Calculated properties

1. hydroxylated monoclinic ZrO2(-111), with 4.5 bridging OH per nm², surface O atom (bonded to H and Zr, and to W of the adsorbate; 0.5 Å above the adsorbate-free surface's top heavy atom) beside intact adsorbed WF6, coverage 0.75 per nm²: r2SCAN on r2SCAN+rVV10 geometries (remark: a bond of the surface opens) Bader charge of O (ground state) -1.23 e, Bader charge of O (with the core hole, counting its charge) -0.81 e